Simulation summary

We ran r2SCAN+rVV10 on the band of the Si-O stretch of OH bonded to Si (mixed with the motion of the slab's own bonds; bend of OH bonded to Si; 7 modes per cell) at the reacting site after the step Sn-O-H* + HfCl4 → Sn-O-HfCl3* + HCl (earlier: SnCl4 binds at O-H and loses Cl as HCl, then H2O replaces the grafted group's Cl with OH, releasing HCl (three times)) on hydroxylated α-cristobalite SiO2(101) (single silanols, 4.9 OH/nm²) (supercell cross-section 1.6 nm²) (remark: the product may have lower forms) and found that its average length of the stretching bonds is 1.619 Å, its k∥ (Cartesian, interatomic, along the bond) is 28.1 eV/Å² and its contribution of the assigned motion to the band is 60 %.

When Zr(Al)-Hf(Al) in AlN (charge 0, spin 1, about Cs symmetry, nucleus: Hf with 5 N at 2.05 to 2.88 Å, part of the defect, 2.84 Å from the atom with the most spin) is calculated with PBEsol on HSE06 geometries (remark: the ground state is unsure), the Voronoi spin population of the atom is 0.451 electrons.